{"compound": "tetragonal NaCsSe", "space_group": "P4/nmm, no. 129", "method": "revPBE", "theoretical direct band gap [eV]": 1.403}
{"compound": "CuCd2GaS4", "space_group": "I-42m", "system": "-3.6% biaxial strain in the (100) plane", "method": "DFT-HSE06", "theoretical direct band gap [eV]": 1.849}